Calculated properties

ωB97M-V with measured sublimation enthalpies and rev-vdW-DF2's formation energy of the solid run on reaction NbI₅(gas) + 13/2 SiH₂I₂(gas) ⟶ NbSi₂(solid) + 9/2 SiI₄(gas) + 13/2 H₂(gas) (remark: this method missed its lab check) finished: reaction enthalpy at 298 K = -3.28 eV
DD-r²SCAN + one-dimensional multiphonon theory with HSE06 coupling run on monoclinic HfO2 (space group P21/c), N on O's site, on the O site with 3 Hf neighbours at a mean 2.08 Å, net spin 0 μB at charge +3 and 1 μB at charge +2, in a metastable form at charge +3 (remark: one charge is never the lowest (negative U); a lower electronic state was found; the host also self-traps holes; the repulsion is overstated; such values missed their lab check badly, and real capture can be far faster) finished: direct multiphonon capture cross-section at 300 K (hole capture at charge +2) = 1.7e-20 cm²